DFT results

compound & method & remark & vibrational thermal conductivity at 300 K [W/(m K)] \\
\hline
amorphous Fe73B14Si13 & r²SCAN & a learned potential made the glass; this method failed its lab check & 0.89 \\